When cubic BaSnO$_3$ is calculated with DFT-PBE, the formation energy per atom is -2.17 eV per atom.
We ran GLLB-SC on Hf3GeO8 [P2/m] (at 3 GPa) and found that its electron effective mass is 0.62 m_e.
When thortveitite-type Cd$_2$V$_2$O$_7$ (under biaxial strain of -2.4% in the (001) plane) is calculated with DFT-PBEsol (remark: doubtful), the electron effective mass is 1.57 m_e.
When MgZnO$_2$ [P3m1, no. 156] (under biaxial strain of -3% in the (0001) plane) is calculated with DFT (LDA), the V/N is 11.1 Å³ per atom.
We ran DFT-PBEsol on GaBP$_2$ [R3m, no. 160] and found that its hole effective mass (harmonic mean over directions) is 0.265 m_e.
We ran DFT-r2SCAN on CdPbSn [Fmmm, no. 69] and found that its formation energy per atom is 0.11 eV per atom.
When Ba2TiRuO6 [P4/mmm] (+1% biaxial strain in the (100) plane) is calculated with DFT-PBE, the DOS near E$_F$ (about ±0.2 eV) is 0.382 states/eV per atom, the spin polarization near E$_F$ is 18.36 %, the E(ε) − E(0) is 1.941 meV/atom and the average of the two in-plane principal stresses (tension taken as positive) is 2.559 GPa.
When Na$_2$TaNbO$_6$ [R3, no. 146] is calculated with MACE-MPA-0+D3(BJ) (machine-learned potential), the bulk modulus is 82 GPa.
We ran r²SCAN+rVV10 on a 2D form of CoC$_2$N$_2$S$_2$ and found that its total magnetic moment per atom is 0.14 μ_B/atom.
When Li$_2$MgMn$_3$O$_8$ [R-3m, no. 166] (under biaxial strain of -1.6% in the (0001) plane) is calculated with CHGNet 0.3.0 (machine-learned potential), the E(ε) − E(0) is 3.577 meV/atom and the average of the two in-plane principal stresses (tension taken as positive) is -3.720 GPa.
When HfSiO$_4$ [F-43m, no. 216] is calculated with DFT-PBEsol, the wavenumber of the lowest-lying optical phonon at the Brillouin zone centre (negative if imaginary) is 49.35 cm-1.
When SrCdF$_4$ [P4/nmm, no. 129] is calculated with DFT-PBEsol, the formation energy per atom is -3.09 eV per atom.